{"formula": "hexagonal lanthana", "sg": "P-3m1", "case": "substitutional Mn on the La site (Mn_La), +1 charge state, S = 3/2, symmetry close to Cs", "xc": "DD-PBE0 on HSE06 geometries", "remark": "this charge is never the stable one", "N↑ − N↓ summed over all La atoms [electrons]": 0.03, "N↑ − N↓ summed over all Mn atoms [electrons]": 2.78, "N↑ − N↓ summed over all O atoms [electrons]": 0.19}